Calculated properties

## V₂Pd₃Au₃ (Fmmm)
WC results
magnetic moment per atom: 0.65 Bohr magnetons per atom